First-principles data

Y4MgZn [P4/mmm] / DFT-PBEsol (remark: without LO-TO splitting) / highest optical phonon frequency at Γ 211 cm⁻¹
WCu3 [Pmm2] / DFT-HSE06 / computed band gap 0.0 eV
In2Ga2PAs3 [R3m] / DFT-PBEsol / min. optical phonon freq. at Γ (imag. as negative) 37.38 cm⁻¹
BaPdTe2 [I-4m2] / DFT-r2SCAN / bulk modulus K 51 GPa
SnSiGe2 [Pmm2], -0.8% uniaxial strain along [100] / SCAN+rVV10 / atomic volume 24 Å^3/atom
vanadium disulfide [Pa-3] / r²SCAN+rVV10 / largest atomic spin magnetic moment 2.455 Bohr magnetons
MgZnHfO4 [Cm] / r²SCAN+D3(BJ)-ATM / hole effective mass (harmonic mean over directions) 1.131 m0 / largest normal-mode wavenumber at the simulation cell's Brillouin-zone center 742.6 cm⁻¹
V5Mo2 [I4/mmm] / TPSS / electronic density of states near the Fermi level (within about 0.2 eV) 1.227 states/eV per atom
Rb3SbF6 [R3] / DFT-PBEsol (remark: doubtful) / hole effective mass (harmonic mean over directions) 6.005 m0
Mg2Zn3CdSe2Te4 [C2] / DFT-r2SCAN / atomic volume 29 Å^3/atom
Cr3Pd2 [Fmmm] / DFT-HSE06 / electronic density of states near the Fermi level (within about 0.4 eV) 0.713 states/eV per atom
ReAlGe [P4/nmm] / DFT-PBEsol / polycrystalline shear modulus in the Voigt-Reuss-Hill approximation 156.8 GPa / Young's modulus (Voigt–Reuss–Hill average) 374.6 GPa / elastic constant C11 369.5 GPa / elastic constant C12 128.9 GPa / elastic constant C13 111.3 GPa